First-principles data

## ScWO3 (R3c)
r2SCAN+U results
volume per atom: 11.9 A^3/atom

## hexagonal BeTiN<sub>2</sub> (beryllium titanium nitride) (P6<sub>3</sub>mc)
r2SCANh results
formation enthalpy: -1.45 eV atom⁻¹